First-principles data

Within HSE06-D3//r²SCAN+rVV10, AlCl3 adsorbed on aminated monoclinic HfO2(001), with 3.8 bridging NH2 and 3.8 bridging OH per nm² (coverage 0.95 per nm², intact) (remark: not checked against measurements; the surface is metastable, as it has a lower form) is found to have a ΔE_ads relative to ½ Al2Cl6(g) of -2.09 eV. A C atom (in C8H11O2Si; bonded to H and 2 C; one of 5 alike) of the adsorbed product of the step O-H* + SiPh(OMe)3 → O-SiPh(OMe)2* + MeOH on amorphous SiO2 with 4.1 OH per nm² (coverage 0.69 per nm²) was studied in r²SCAN ΔSCF on r²SCAN+rVV10 geometries (remark: not checked against measurements; one small patch, and a learned potential made the glass; the surface is metastable, as it has a lower form; the product may have lower forms), where its core-level C 1s binding-energy shift (relative to C bonded to H and 2 C in gaseous SiPh(OMe)3, 1.39 and 1.40 Å from its heavy neighbours) equals -0.26 eV, its initial-state part of the C 1s shift (relative to C bonded to H and 2 C in gaseous SiPh(OMe)3, 1.39 and 1.40 Å from its heavy neighbours) equals 0.35 eV and its final-state (screening) part of the C 1s shift (relative to C bonded to H and 2 C in gaseous SiPh(OMe)3, 1.39 and 1.40 Å from its heavy neighbours) equals -0.61 eV. Interstitial Ta in wurtzite AlN (P63mc) (in the lowest form on its migration path) was studied in r2SCAN (remark: not checked against measurements), where its trace of the relaxation volume tensor for q = +2, EF at the VBM equals 21.0 Å³ and its relaxation volume at charge +2, Fermi level at the bottom of the conduction band equals 34.5 Å³. A tungsten substitutional on gallium (WGa) in monoclinic Ga2O3 (Ga site with O coordination number 6 and average bond distance 2.00 Å, supercell moment 0 μB for charge +3, 1 μB for charge +2) was studied in DD-r²SCAN, where its (+3/+2) level relative to the valence band maximum equals 2.48 eV and its (+3/+2) level's depth below the conduction band minimum equals 3.06 eV. Within r²SCAN+rVV10, rock salt AlN with Mg on 16.7% of the cation sites and Zr on 16.7% of the cation sites (stress-free, one quasi-random Al32Mg8Zr8N48 cell) (remark: the same calculation in HSE06 missed its lab check) is found to have a calculated band-gap energy (counting any defect levels) of 1.95 eV. A Ga atom (neighbours O at 1.82, 1.85, 1.86 and 1.86 Å; nearest metal Zn at 2.93 Å) in amorphous Ga-Zn oxide (Ga:Zn = 2:1) (defect-free, quenched sample 1) was studied in LAK ΔSCF on r²SCAN geometries (remark: not checked against measurements; a learned potential made the glass), where its Ga 2p core-level binding energy shift relative to the Ga average in the defect-free film equals -0.50 eV. Within HSE06 (relaxed in HSE06), interstitial H in amorphous In-Zn oxide (In:Zn = 1:2) (156-atom sample no. 1) (remark: a learned potential made the glass; not checked against measurements; the RPA puts such levels lower in energy) is found to have an E_CBM − ε(+1/-1) for the lowest-energy site at each q (hydride only at q = -1) of -1.02 eV and a thermodynamic (+1/-1) level measured downwards from the conduction band minimum, with the site optimized separately for each charge state of -0.85 eV. Within transition-state theory on optB88-vdW//r²SCAN+rVV10, Ge2H6 adsorbed on Si(100)-(2×1), with one Cl on each dimer atom (1.18 nm² cell) (remark: not checked against measurements) is found to have a common logarithm of k_des in s⁻¹ for the molecularly adsorbed species leaving intact at 150 °C of 12.6. Within ωB97M-V//ωB97X-D3(BJ), the gas-phase dissociative ionization e⁻ + AsClBr2 → AsBr2⁺ + Cl + 2 e⁻ (remark: not checked against measurements) is found to have a 0 K thermochemical threshold energy of 11.50 eV. A Cl atom (bonded to Ti; accepting an H bond from O; one of 3 alike) of intact adsorbed TiCl4 on amorphous InGaZnO4 with 6.9 OH groups/nm² (adsorbate coverage of 0.86 per nm²) was studied in PBEsol ΔSCF on r²SCAN+rVV10 geometries (remark: not checked against measurements; one small patch, and a learned potential made the glass; the surface is metastable, as it has a lower form; a bond of the surface opens), where its Cl 2p3/2 binding energy minus that of Cl bonded to Ti in gaseous TiCl4 equals -2.55 eV. the H-elimination step cyclo[CH2CH2CH2CH2CH2CH]* → cyclo[CH2CH2CH2CH2CHCH]* + H* on an W(110) slab was studied in r²SCAN+rVV10//rev-vdW-DF2 (remark: the same calculation in rev-vdW-DF2 missed its lab check), where its activation energy from the adsorbed reactant equals 0.10 eV. the loss of F⁻ from WSF3 on gas-phase electron attachment to leave neutral WSF2 was studied in PBE0-D3(BJ)//ωB97X-D3(BJ) (remark: not checked against measurements), where its 0 K thermochemical threshold energy equals 1.70 eV. The reaction Si-O + HF → Si-F + H-O of one molecule with one Si-O bond in non-crystalline Al2SiO5 (at one 1.57 Å bond picked for a low transition state, with the attacked Si bonded to 4 O, and the leaving O to 1 Si and 1 Al at an angle of 121° to the bond, in the product) was studied in r²SCAN+rVV10 (remark: a learned potential made the glass; other bonds change too; the attacked bond doesn't fully break), where its distance between the attacked Si and the leaving O equals 1.77 Å, its internuclear distance r between the attacked silicon and the fluorine of the attacking molecule equals 1.77 Å, its distance d(F–H) between the molecule's F and the H being transferred equals 2.43 Å and its leaving O–transferred H separation equals 0.97 Å. Within r²SCAN+rVV10, single Ru atom on S-deficient freestanding monolayer 1T-PtS2, with a closest pair of S atoms removed from the top and bottom surfaces (remark: this method missed its lab check; the empty opening is metastable; a lower state that displaces an atom of the sheet isn't counted) is found to have a binding energy at the most stable site, relative to the free atom (positive = bound) of 4.98 eV, a relative energy of the deepest site (zero: Ru atom in its bulk) of 1.70 eV and an energy of the most strongly bound site measured from the adatom state on the pristine sheet of -1.77 eV. the gas-phase dissociative electron attachment e⁻ + AsH2(NHtBu) → AsH2⁻ + NHtBu was studied in B2GP-PLYP-D3(BJ)//ωB97X-D3(BJ) (remark: not checked against measurements), where its 0 K thermochemical threshold energy equals 1.39 eV. the gas-phase ion-pair formation e⁻ + Rh(NMe2)3 → Rh(NMe2)2⁺ + NMe2⁻ + e⁻ was studied in PBE0-D3(BJ)//ωB97X-D3(BJ) (remark: not checked against measurements; the double hybrid and the other functionals disagree; a ground state's spin is unsure), where its 0 K thermochemical threshold energy equals 8.59 eV. Within ωB97X-D3(BJ), the ligand redistribution MoO2Br2(g) + Al(CH3)3(g) → MoO2(CH3)Br(g) + Al(CH3)2Br(g) is found to have a reacting Mo-Br bond length in reactant 1 of 2.38 Å, a Mayer's bond order for the reacting molybdenum-bromine bond in the first-listed reactant of 1.03, a Hirshfeld stockholder charge of the first reactant's molybdenum atom of 0.83 e, a r(Al-C) for the reacting bond of reactant 2 of 1.96 Å, a Mayer bond order of the reacting Al-C bond in the second reactant of 1.05 and an aluminum partial charge in reactant 2 (Hirshfeld scheme) of 0.59 e. Within r2SCAN, iron at an interstitial site (Fe_i) in MgO is found to have a minimum Fe–O interatomic distance in charge state +3 of 1.82 Å, a minimum Fe–O interatomic distance in charge state +2 of 1.79 Å, a minimum Fe–O interatomic distance in charge state +1 of 1.79 Å and a minimum Fe–O interatomic distance in charge state 0 of 1.77 Å. Within rev-vdW-DF2, splitting of CH3N(CH3)CHC(CH3)(O)O* into co-products CH3N(CH)CH3* and CH3C(O)O* on the (111) face of copper (remark: not checked against measurements) is found to have a reaction energy with each species adsorbed separately of -0.52 eV. Within PBEsol on rescaled r²SCAN geometries, a free-standing 0.45 nm thick (100) film of NiSi2 (Fm-3m) (3 atomic layers, both faces Si-terminated, 300 K, current along [011]) (remark: not checked against measurements) is found to have a ballistic conductance per unit width G/W of 8.85 G₀/nm, an area-normalized ballistic conductance of 1.53 ×10¹⁵ S/m², an area-normalized ballistic conductance relative to bulk of 2.61 and a bulk-normalized conductivity (CRTA, same τ as bulk) of 3.54. Within HSE06 on r²SCAN geometries, an O atom (bonded to 2 In and 2 Zn at 1.96 to 2.17 Å) in amorphous InGaZnO_x (In/Ga/Zn molar ratio 2/1/2) (no defects, quench #1) (remark: such values missed their lab check; a learned potential made the glass) is found to have a ¹⁷O QCC (C_Q) of 1.99 MHz. Within ωB97M-V//ωB97X-D3(BJ), the gas-phase dissociative ionization e⁻ + InF3(NHMe2) → InF3⁺ + HNMe2 + 2 e⁻ (remark: not checked against measurements) is found to have a 0 K thermochemical threshold energy of 14.60 eV. the gas-phase ion-pair formation e⁻ + ZnCl2(OMe2) → ZnCl2⁻ + Me2O⁺ + e⁻ was studied in ωB97M-V//ωB97X-D3(BJ) (remark: not checked against measurements), where its 0 K thermochemical threshold energy equals 9.36 eV. YNi4Si (Cmmm) (with the a axis shorter than b) was studied in r²SCAN + Boltzmann transport (remark: this method missed its lab check), where its electron-phonon resistivity at 673 K along [100] equals 46.0 μΩ cm, its phonon-limited electrical resistivity along b at 673 K equals 29.0 μΩ cm, its electrical resistivity due to phonon scattering at 673 K, current along c equals 37.1 μΩ cm and its orientationally averaged phonon-limited resistivity at 673 K equals 36.1 μΩ cm. Within ωB97M-V//ωB97X-D3(BJ), the gas-phase reaction CoCp(CO)2 + Si(CH3)(OSiH3)3 → Co(CH3)(CO)2 + Si(OSiH3)3(cyclo[CHCHCHCHCH]) (second reactant: a molecular model of a methyl; surface modeled: a low-k organosilicate) is found to have an Eckart tunnelling factor for the highest-energy transition state of the triplet pathway at 100 °C of 1, an Eckart tunnelling factor for the highest-energy transition state of the triplet pathway at 200 °C of 1, an Eckart tunnelling factor for the highest-energy transition state of the triplet pathway at 300 °C of 1 and an Eckart tunnelling factor for the highest-energy transition state of the triplet pathway at 400 °C of 1. Ba-doped, O-deficient tetragonal ZrO2 (P42/nmc) with Ba on 3.12% of cation sites and compensating vacancies on 1.56% of O sites (epitaxially strained to the (111) plane of the polar phase at -1% biaxial strain, in its own lowest-energy orientation, single Zr31BaO63 SQS) was studied in r²SCAN+rVV10, where its effective coordination number of Ba equals 7.4, its mean bond length at Ba sites equals 2.582 Å, its effective coordination number of Zr equals 6.5, its mean bond length at Zr sites equals 2.148 Å, its effective coordination number of O equals 3.3 and its mean bond length at O sites equals 2.151 Å. a 5-layer stack of WS2 in AbA BcB CaC AcA CaC stacking (atomic planes listed from the bottom, A/B/C for anions and a/b/c for cations) was studied in r²SCAN+rVV10 (remark: not checked against measurements), where its average electrostatic potential at the atoms of layer 5 relative to those of layer 4 (layers numbered from the bottom) equals -6.9 mV and its interlayer electron transfer from layer 4 up to layer 5 equals 0.07 ×10¹² cm⁻². Within detailed balance with unit sticking on r²SCAN+rVV10//rev-vdW-DF2, H2 on Ru(10-15) (remark: the same calculation in rev-vdW-DF2 missed its lab check on binding energies) is found to have a base-10 logarithm of the desorption rate constant in s⁻¹ at 200 °C of 6.3, a base-10 logarithm of the desorption rate constant in s⁻¹ at 300 °C of 7.6 and a base-10 logarithm of the desorption rate constant in s⁻¹ at 400 °C of 8.5. Within HSE06, wurtzite Al0.67Sc0.33N carrying Ca on the cation sublattice at 8.33% site occupancy and O on the anion sublattice at 8.33% site occupancy (0 GPa, Al28Sc16Ca4N44O4 quasirandom supercell, single configuration, one polar domain) (remark: not checked against measurements) is found to have a piezoelectric tensor component e33 of 2.39 C/m2, a piezoelectric tensor component e31 of -0.71 C/m2, a piezoelectric tensor component e15 of -0.30 C/m2 and a thin-film piezoelectric stress constant e31,f (clamped) of -2.26 C/m2. The band of the Si-H stretch of SiH bonded to two Ge and Si (one mode per cell) at the reacting site after the step SiH2Cl2(g) → SiHCl2* + H* (at the two atoms of one dimer (bare Si and bare Si)) on clean Si0.25Ge0.75(001)-2×1 (A_cell = 2.5 nm²) was studied in rev-vdW-DF2 (remark: the product may have lower forms), where its harmonic vibrational frequency equals 2074 1/cm. Within HSE06, Chevrel-phase YMo6S8 (R-3, no. 148) (after r2SCAN structural relaxation) is found to have a Sharvin conductance per unit area through the (0001) plane of 0.251 ×10¹⁵ S/m², a Sharvin conductance per unit area through the (10-10) plane of 0.0926 ×10¹⁵ S/m², a Sharvin conductance per unit area through the (11-20) plane of 0.0927 ×10¹⁵ S/m² and a Sharvin conductance per unit area through the (10-11) plane of 0.164 ×10¹⁵ S/m². A C atom (bonded to 2 H, O and C) of gaseous ethanol (EtOH) (molecule in isolation) was studied in PBEsol ΔSCF on r²SCAN+rVV10 geometries, where its C 1s core-electron binding energy (CEBE) relative to vacuum after calibration to a single measured line equals 292.36 eV and its ΔEB(C 1s) relative to C bound to 4 H in CH4(g) equals 1.52 eV.